Simulation summary

Calculations on S at the Mo(110)/TaN(0001) coincidence interface with N-terminated WC-type TaN (areal solute density 1/1.05 nm⁻², commensurate 15:14 surface cells, θ = 0.4°, ε(TaN) = 1.4%, -0.7%) with GGA-PBEsol (remark: the same calculation in r2SCAN missed its lab check; an idealized interface, with no sites tried inside the TaN; the fracture surfaces are metastable) yield a Rice-Wang change in the work of separation per solute atom (negative if embrittling) (solute on the TaN fracture surface) of -1.50 eV.
With HSE, we obtain for a defect pair of sodium in an interstitial position and substitutional gold in diamond cubic silicon (charge +1, spin 1/2, about Cs symmetry, nucleus: Si with 4 Si at 2.35 to 2.47 Å and 1 Na at 2.77 Å, 4.46 Å from the atom with the most spin, mean of 2 alike) (remark: the ground state is unsure) a net spin on the atom (in its Voronoi cell) of 0.015 electrons, a net s spin on the atom (in its PAW sphere) of 0.001 electrons and a net p spin on the atom (in its PAW sphere) of 0.006 electrons.
With CCSD(T) with measured sublimation enthalpies and rev-vdW-DF2's formation energy of the solid, we obtain for the reaction TiCpCl3(g) + 5 Al(C2H5)3(g) → Al3Ti(s) + AlCp(g) + AlCl3(g) + 15 C2H4(g) + 15/2 H2(g) a reaction enthalpy at 298 K of 11.97 eV.
With r²SCAN, we obtain for a rhenium dopant on a lithium site in ferroelectric lithium tantalate (remark: this charge state isn't settled) a distance from the Re atom to its nearest neighbour, O (charge +3) of 2.03 Å, a displacement of the Re atom from the lattice site (charge +3) of 0.20 Å, a distance from the Re atom to its nearest neighbour, O (charge +2) of 2.07 Å, a displacement of the Re atom from the lattice site (charge +2) of 0.38 Å, a distance from the Re atom to its nearest neighbour, O (charge 0) of 2.14 Å and a displacement of the Re atom from the lattice site (charge 0) of 0.47 Å.
With PBE0-D3(BJ) on r2SCAN+rVV10 geometries, we obtain for the reaction Nb-O + NH3 → Nb-NH2 + H-O of one molecule with one Nb-O bond in amorphous Nb2O5 (at one 3.39 Å bond picked for a low transition state, with the attacked Nb bonded to 5 O, and the leaving O to 2 Nb at angles of 113° and 134° to the bond) (remark: the same calculation in r2SCAN+rVV10 missed its lab check on reaction energies; a learned potential made the glass; other bonds change too; the search is unsure in glasses with a metal; the attacked bond doesn't fully break; counted from a lower form of the glass) a reaction energy (from the free gas and the empty glass, negative if favourable) of -0.44 eV.
With RPBE, we obtain for Cl diffusion along the Σ17 (530)[001] symmetric tilt grain boundary in bcc Mo (remark: the same calculation in r2SCAN missed its lab check) a segregation energy from its most stable site in bulk Mo (negative if bound) of -1.76 eV.
With PBEsol at r2SCAN's lattice, we obtain for a defect pair of interstitial nitrogen and an yttrium dopant on an aluminum site in 2H-aluminum nitride (charge +3, C1 symmetry, local vibrational mode: the 2nd highest of 2) (remark: the structure may be metastable in r2SCAN) a harmonic wavenumber of 973 cm-1.
With HISS, we obtain for a tellurium dopant on an oxygen site in wurtzite zinc oxide [P6₃mc] (net magnetization 1 μB (q = +1), 0 μB (q = 0)) a mass-weighted displacement ΔQ between the charge states (+1/0) of 2.69 amu^½ Å and a largest displacement of an atom between the charge states (+1/0) of 0.23 Å.
Calculations on the aqueous oxidation of the Si-Si bond of SiH-Si at a corner of a ten-atom cage cut from silicon and capped with H, as on a (111) face (a cluster model of silicon) by peracetic acid with HF (nonconcerted oxidation, 3 additional explicit H₂O, 1 M preformed etchant complex) with r2SCAN-D4/SMD//B3LYP-D4 (remark: this method missed its lab check) yield a Gibbs energy of the reactant complex relative to the separated reactants (25 °C) of 26.2 kJ/mol, a Gibbs energy of the intermediate relative to the separated reactants (adduct, 25 °C) of 98.4 kJ/mol, a Gibbs energy of the second transition state relative to the separated reactants (Si-O forms, Si-Si breaks, O-O breaks and H transfer, 25 °C) of 84.8 kJ/mol and a Gibbs energy of the product complex relative to the separated reactants (25 °C) of -425.6 kJ/mol.
With HSE06-D3(BJ)//r2SCAN+rVV10, we obtain for the reaction AsH3(g) → AsH2* + H* (dissociative adsorption; AsH2 goes to the In atom and H to the As atom) at a threefold atom at the trench's edge and the dimer atom that it bears (bare In and bare As) on clean β2(2×4)-reconstructed InAs(001) (2.96 nm² surface cell) (remark: not checked against measurements) an adsorption energy before reaction (negative if bound) of -0.75 eV and a reaction energy (from the separated reactants to the product) of -1.05 eV.
Calculations on cyclo[CCHCHCHCH] adsorbed on Ir(100) with RPBE//rev-vdW-DF2 (remark: the same calculation in rev-vdW-DF2 missed its lab check) yield a formation energy (against CH4(g) and H2(g)) of 5.93 eV.
With LAK on r2SCAN geometries, we obtain for an O atom (bonded to 1 In and 2 Ga; 3.19 Å from the defect) at interstitial H (charge -1; as H on metal; nearest metals Ga at 1.7 Å, In at 1.8 Å, Ga at 2.7 Å, In at 3.1 Å and Ga at 3.3 Å) in amorphous ternary oxide containing indium and gallium in a mole ratio of 1 to 1 (remark: such values missed their lab check; a learned potential made the glass; usually not the lowest form at this charge; includes a lasting rearrangement of the glass) a quadrupole coupling C_Q of ¹⁷O of 5.36 MHz.
Calculations on the band of the Si-N stretch of NH2 bonded to Hf and Si (the higher in wavenumber of 2 such; 3 modes per cell) at the reacting site after the step N-H* + HfBr4 → N-HfBr3* + HBr on β-Si3N4(0001) with 6.0 NH2 and 6.0 NH per nm² (1.5 nm² cell) with rev-vdW-DF2 (remark: such values missed their lab check in r2SCAN+rVV10; the product may have lower forms) yield a harmonic wavenumber (intensity-weighted mean) of 790 cm-1.
With r2SCAN with a full core hole, we obtain for an O atom (neighbours In at 2.05 Å (which has 5 O), In at 2.07 Å (6 O), In at 2.08 Å (5 O)) in amorphous In-Ga-Zn oxide (In:Ga:Zn = 5:1:6) (defect-free, quenched sample 5, 1 eV broadening, energy scale calibrated to ZnO's measured peak) (remark: not checked against measurements; a learned potential made the glass) a peak cross-section of the O K-edge absorption (1st of 4 peaks) of 0.81 Mb, a peak cross-section of the O K-edge absorption (2nd of 4 peaks) of 0.73 Mb, a peak cross-section of the O K-edge absorption (3rd of 4 peaks) of 0.66 Mb and a peak cross-section of the O K-edge absorption (4th of 4 peaks) of 0.67 Mb.
With DFT-LDA, we obtain for rock-salt MgO:Ge with 1 Ge_Mg and 1 Mg vacancy in 16 formula units (lowest arrangement found, stress-free, space group I4/mmm, pseudocubic axes a ≤ b ≤ c) (remark: not checked against measurements) a lattice constant a of 4.156 Å, a lattice constant b of 4.156 Å, a lattice constant c of 4.164 Å and a volume per formula unit of 17.98 Å³.
Calculations on Si diffusion along the coincidence interface of Rh(111) with Al-terminated α-Al₂O₃(0001) (domain-matched at 3:1 surface unit cells, 30° twist, Al₂O₃ carrying strains of -2.2% and -2.2%) with GGA-PBEsol (remark: the same calculation in r2SCAN missed its lab check; an idealized interface; the cell's two interfaces act on each other across the thin layer) yield a migration barrier of the pair of substitutional Si and a vacancy on Rh sites (along [-101]) of 1.25 eV, a migration barrier of the pair of substitutional Si and a vacancy on Rh sites (along [1-21]) of 1.25 eV, a migration barrier of the Si interstitial or interstitialcy (along [-101]) of 2.43 eV and a migration barrier of the Si interstitial or interstitialcy (along [1-21]) of 2.43 eV.